{"compound": "tetragonal barium zinc phosphide (BaZn2P2)", "space_group": "I4/mmm", "method": "r²SCAN", "E_f [eV/atom]": -0.8}
{"compound": "orthorhombic GeMgO3", "space_group": "Pbca", "method": "r²SCAN", "E_f [eV/atom]": -2.3, "measured": "GeMgO3 (phase not stated): formation enthalpy -1208.3 kJ/mol (298 K)"}